the gas-phase dissociative ionization e⁻ + InEt2 → InEt⁺ + C2H5 + 2 e⁻ by r2SCAN-D4//ωB97X-D3(BJ) (remark: not checked against measurements) -> thermochemical threshold energy at 0 K 7.67 eV
NiAl (Pm-3m), unsupported (111) film with a thickness of 1.73 nm, made, thickness 21 atomic layers, two Al-terminated surfaces, T = 300 K, I ∥ [1-21] by RPBE on rescaled r2SCAN geometries (remark: not checked against measurements) -> ballistic conductance per width 16.5 G₀/nm, ballistic conductance per cross-sectional area 0.724 ×10¹⁵ S/m², ratio to the bulk's ballistic conductance per area 0.714, ratio to the bulk's conductivity (at the same constant relaxation time) 0.592
gaseous WCpH2, name: (cyclopentadienyl)dihydridotungsten by CCSD(T)//ωB97X-D3(BJ) (remark: not checked against measurements; a ground state's spin is unsure) -> vertical ionization energy 7.45 eV, adiabatic ionization energy 6.79 eV, vertical electron affinity 0.95 eV, adiabatic electron affinity 0.96 eV
clean (0001) surface of ruthenium, isopropoxodimethylaluminium adsorbed on a full inhibitor layer of aniline (bound by aniline → C6H6N* + ½ H2; 1.9 per nm²), 1.57 nm² supercell by transition-state theory on r2SCAN+rVV10 (remark: not checked against measurements; with estimated vibrations) -> Arrhenius activation energy of molecular desorption (250 °C) 2.05 eV, log10 of the prefactor of molecular desorption in s⁻¹ (250 °C) 19.6, log10 of the rate constant of molecular desorption in s⁻¹ (150 °C) -4.8, log10 of the rate constant of molecular desorption in s⁻¹ (250 °C) -0.1, log10 of the rate constant of molecular desorption in s⁻¹ (350 °C) 3.0
gas-phase dissociative electron attachment e⁻ + Mo(PhEt)(CO)2 → Mo(CO)2⁻ + PhEt, PhEt: ethylbenzene by ωB97M-V//ωB97X-D3(BJ) (remark: not checked against measurements) -> thermochemical threshold energy at 0 K 1.99 eV
SnCl2(AsH3) → SnCl2 + AsH3 (gas phase) by PBE0-D3(BJ)//ωB97X-D3(BJ) (remark: not checked against measurements) -> bond dissociation energy at 0 K 0.40 eV
a-InGaZnO4 (low density, 5.53 g/cc), In atom (with a share of the trapped electrons; neighbours O at 2.06, 2.15 and 2.49 Å; nearest metal Zn at 2.56 Å; 1.89 Å from the defect) at an O vacancy holding one H (charge -1; as H on metal; the missing O was bonded to 1 In and 2 Zn; nearest metals Zn at 1.2 Å, In at 1.9 Å, Zn at 2.1 Å, Ga at 3.1 Å and Zn at 3.7 Å) by r²SCAN (remark: not checked against measurements; a learned potential made the glass; metals trap two of the electrons, and in HSE06 such forms are almost never as stable as charge +1; includes a lasting rearrangement of the glass; without the cell's charged background, about 0.2 eV higher per unit of positive charge; with the core hole its sign may differ) -> initial-state In 1s binding-energy shift (relative to its element's mean in the defect-free film) 0.10 eV, initial-state In 1s binding-energy shift (relative to the same atom without the defect) 0.31 eV
SrGa2H2 (P-3m1), r2SCAN-relaxed structure by r²SCAN (remark: its Fermi surface is small, so slight doping could change this greatly) -> mean Fermi velocity 5.47 ×10⁵ m/s
gas-phase reaction ZrCl3(OiPr) → ZrCl3(OH) + propene by transition-state theory on r2SCAN-D4//PBE0-D3(BJ) (remark: not checked against measurements) -> log10 of the high-pressure rate constant in s⁻¹ (200 °C) -9.9, log10 of the high-pressure rate constant in s⁻¹ (300 °C) -5.8, log10 of the high-pressure rate constant in s⁻¹ (400 °C) -2.9
Mo(110) (clean) vs. a-HfO2 (6.7 OH nm⁻²), initial uptake of tetrakis(dimethylamido)hafnium after the inhibitor (dimethylamino)trimethylsilane (100 Pa; a full layer wherever it stays), under 10 Pa of precursor by transition-state theory on rev-vdW-DF2//r2SCAN+rVV10 (no better than guessing on published processes) (remark: this method missed its lab check on sticking probabilities; first steps on ideal surfaces, not a film's selectivity; one patch of a glass that a learned potential made; the limits are for a further step that takes 1 s or no time; this approach missed its lab check on selectivity; uptake on HfO2 is rough; uptake on Mo(110) may be too high) -> lower limit of log10 of the uptake rate on Mo(110) over that on HfO2 (150 °C) -8.9, lower limit of log10 of the uptake rate on Mo(110) over that on HfO2 (250 °C) -7.0, upper limit of log10 of the uptake rate on Mo(110) over that on HfO2 (150 °C) 4.0, upper limit of log10 of the uptake rate on Mo(110) over that on HfO2 (250 °C) 3.3
O at the Σ17 (530)[001] symmetric tilt grain boundary in bcc Mo, one solute atom per 0.87 nm² by RPBE (remark: only its sign in r2SCAN was checked against measurements) -> Rice-Wang change in the work of separation per solute atom (negative if embrittling) (solute at its most stable site on either fracture surface) -2.44 eV
the gas-phase dissociative ionization e⁻ + tBuOH → (CH3)2COH + CH3⁺ + 2 e⁻, parent molecule: tert-butanol by B2GP-PLYP-D3(BJ)//ωB97X-D3(BJ) (remark: this method's mean absolute error is over its lab check's limit) -> thermochemical threshold energy at 0 K 13.27 eV
Mg-substituted ZnO (P63mc, Zn-site dopant fraction 6.25%, dopant concentration 2.6×10²¹ cm⁻³), periodic neutral impurities, r2SCAN lattice of the undoped host, spin-orbit coupling neglected by LAK on r2SCAN geometries (remark: not checked against measurements) -> band velocity relative to the undoped band's (corrected for the array's band folding, conduction band, at the level that one electron per dopant would reach) 1, spectral weight kept by the unfolded band (conduction band, at the level that one electron per dopant would reach) 99 %, share of the band on Mg (conduction band, at the level that one electron per dopant would reach) 0.7 %, share of the band on the replaced atom before doping (conduction band, at the level that one electron per dopant would reach) 2.7 %
Al2O3, recoiling O atom, corundum structure, bonded to 4 Al, 190-atom cell at 0 K, kicked along [-0.57 1 -0.43 -0.25], 48° from pointing at a bonded neighbour, on a line that passes 1.1 Å from the O atom 4.5 Å ahead, one trajectory after a recoil of 32.6 eV by r2SCAN molecular dynamics -> distance of the struck atom from its site (at 27.89 fs) 3.48 Å, distance of the struck atom from its site (at 42.28 fs) 3.98 Å, distance of the struck atom from its site (at 63.4 fs) 4.03 Å, distance of the struck atom from its site (at 92.27 fs) 4.45 Å, distance of the struck atom from its site (at 140.02 fs) 4.27 Å, distance of the struck atom from its site (at 211.27 fs) 4.35 Å
pristine Si(001)(2×1), band of the Si-H stretch of SiH bonded to two Cl and Ge (one mode per cell) at the reacting site after the step SiH2Cl2(g) → SiHCl2* + H* (at neighbouring atoms of two dimers in one row (bare Ge and bare Ge)), cell area 2.4 nm² by GGA-PBEsol (remark: not checked against measurements; the product may have lower forms; rough, from few k-points) -> infrared intensity (per cell, summed over both in-plane directions) 73 km/mol
H-passivated Ge(100)-2×1 surface with H–Ge–Ge–H dimers, ordered monolayer of the alkene C20H40 (Ge-H* + R-CH=CH2 → Ge-CH2CH2R*, R = octadecyl), packing density 3.13 molecules/nm², 1 per supercell by optB88-vdW on rev-vdW-DF2 geometries (remark: this kind of calculation missed its lab check; such changes were mostly too negative) -> change in work function on coating (the step in the vacuum level, with no band bending) -0.69 eV
dipolar dissociation (DD) channel e⁻ + VOF3 → O⁻ + [VF3]⁺ + e⁻ (gas phase) by PBE0-D3(BJ)//ωB97X-D3(BJ) (remark: not checked against measurements) -> thermochemical threshold energy at 0 K 14.05 eV
the reaction Al(C2H5)(EtCp)* → Al(EtCp)* + C2H5* on Al/Ir-terminated IrAl(110) by harmonic transition-state theory on r2SCAN+rVV10//rev-vdW-DF2 (remark: the same calculation in rev-vdW-DF2 missed its lab check on barriers; a much lower path may exist; no saddle was found on the path) -> log10 of the forward rate constant in s⁻¹ (200 °C) 1.1, log10 of the forward rate constant in s⁻¹ (300 °C) 3.5, log10 of the forward rate constant in s⁻¹ (400 °C) 5.2, log10 of the backward rate constant in s⁻¹ (300 °C, per site at unit coverages) 5.0
amorphous SiO2 with 4.1 OH per nm², reaction WF6 → WF5* + F* (opening one of the surface's Si-O bonds), 1.45 nm² cell by r2SCAN+rVV10 (remark: one patch of a glass that a learned potential made; the slab has a lower form) -> W-O distance at the transition state (a bond that the reaction forms) 1.98 Å, F-Si distance at the transition state (a bond that the reaction forms) 1.67 Å, W-F distance at the transition state (a bond that the reaction breaks) 2.24 Å, O-Si distance at the transition state (a bond that the reaction breaks) 2.18 Å, lower bound on the transition state's imaginary frequency 78 cm-1
amorphous In-Ga-Zn oxide (In:Ga:Zn = 1:3:6), O atom (neighbours Ga at 1.80 Å (which has 4 O), Ga at 1.85 Å (4 O), Zn at 2.06 Å (4 O); 3.22 Å from the defect) at an O vacancy (charge +2; the missing O was bonded to 2 Ga and 1 Zn; nearest metals Ga at 1.8 Å, Zn at 2.0 Å, Ga at 2.7 Å, Zn at 3.0 Å and Zn at 3.5 Å), 1 eV broadening, energy scale calibrated to ZnO's measured peak by LAK with a full core hole on r2SCAN geometries (remark: not checked against measurements; a learned potential made the glass; includes a lasting rearrangement of the glass) -> peak cross-section of the O K-edge absorption (the only peak) 1.08 Mb
a-In–Ga–Zn–O with cation ratio In:Ga:Zn = 1:1:4, O atom (neighbours Ga at 1.80 Å (which has 4 O), Zn at 1.97 Å (4 O), In at 2.30 Å (6 O); 2.45 Å from the defect) at interstitial H (charge -1; as H on metal; nearest metals In at 1.8 Å, Ga at 2.4 Å, Zn at 2.6 Å, Zn at 2.7 Å and Ga at 3.3 Å) by HSE06 on r2SCAN geometries (remark: such values missed their lab check; a learned potential made the glass; usually not the lowest form at this charge) -> quadrupole coupling C_Q of ¹⁷O -4.08 MHz, field-gradient asymmetry η 0.85
TiSi2 (Fddd), S at a vacancy trap on the Si sublattice, S neighbouring 5 Ti and 7 Si, vacancy creation included, S from H2S precursor giving off H2, Si removed to its elemental phase by r2SCAN+rVV10 on rescaled r2SCAN geometries (remark: not checked against measurements) -> solution energy (without zero-point energy) -0.20 eV, solution energy (with zero-point energy from r2SCAN) -0.29 eV
fifth transition state in the aqueous cleavage of the Si-N bond of Si(NH2)2F-N(SiH3)2 (a cluster model of silicon nitride) by H3PO4, 3 further explicit waters, etchant at 1 mol/L, associative path; at this point: 2 H transfers by ωB97M-V/SMD//B3LYP-D4 -> Si-N Wiberg bond order (bond to the leaving group) 0.55, intrinsic atomic orbital charge on the central Si 1.78 e, intrinsic atomic orbital charge on the leaving N -1.24 e
reaction cyclo[CH2CH2CH2CHCH2CH2CHCH]* → cod* + H* on Al-terminated θ-CuAl2(001), cod: 1,5-cyclooctadiene by RPBE//rev-vdW-DF2 (remark: not checked against measurements) -> reaction energy (each species adsorbed separately) 0.23 eV
β-Si3N4 (P63/m), Al on Si's site next to a vacancy of N, charge -1, spin 1/2, on the N site with 3 Si at a mean 1.73 Å, about Cs symmetry, nucleus: Al with 3 N at 1.87 to 1.89 Å, part of the defect, 2.72 Å from the atom with the most spin by PBEsol on HSE06 geometries (remark: the isotropic part lacks core polarization) -> isotropic ²⁷Al hyperfine coupling a -20.7 MHz, axial ²⁷Al hyperfine coupling b (A∥ = a + 2b) 6.20 MHz
bulk diffusion of H in fcc Rh by GGA-PBEsol (remark: the same calculation in r2SCAN missed its lab check) -> activation energy including any defect formation 0.49 eV
reconstructed clean β-Ga2O3(010) surface after replacement of 2.9 O atoms per nm² with 2 Cl each, 1.37 nm² surface cell by r2SCAN+rVV10 (remark: a rebuilt layer, which a real surface needn't reach; from a provisional projection) -> mean ICOHP of the intact back bonds to O before the modification (surface Ga bonded to 1 Cl of the added atoms) -4.91 eV, mean ICOHP of the intact back bonds to O after the modification (surface Ga bonded to 1 Cl of the added atoms) -5.02 eV
3C-SiC, titanium interstitial (Ti_i), using elemental reference phases for the atomic chemical potentials by HSE (remark: a lower state may be missing; a hybrid suits this metal reservoir poorly; not checked against measurements) -> formation energy with Fermi level at valence band top (charge 0) 7.09 eV
La vacancy on Al/La-terminated C15 Al2La(111), lowest-energy surface reconstruction found within the (1×1) cell by GGA-PBEsol (remark: not checked against measurements; a lower form of the defect may exist) -> effective formation energy (against the bulk, stoichiometric crystal at 300 °C) 1.62 eV
gaseous TaF5(C2H4), name: (ethylene)pentafluorotantalum by ωB97X-D3(BJ) -> shortest Ta-F distance (center to ligand) 1.844 Å, longest Ta-F distance (center to ligand) 1.886 Å, Ta-C distance (center to ligand) 2.831 Å, smallest C2H4-Ta-F angle 77 degrees, largest C2H4-Ta-F angle 180 degrees, smallest F-Ta-F angle 89 degrees
isolated Si⁰–Pd⁰ atom pair, lowest-energy state found, with respect to the isolated atoms by scalar-relativistic Hartree-Fock (remark: not checked against measurements) -> interaction energy (1.8 Å apart) 0.728 eV, interaction energy (2 Å apart) -0.575 eV
wurtzite AlN with Li on 2.08% of the cation sites and Hf on 4.17% of the cation sites, stress-free, one quasi-random Al45Hf2LiN48 cell by HSE -> longitudinal sound speed along c at open circuit 10.03 km/s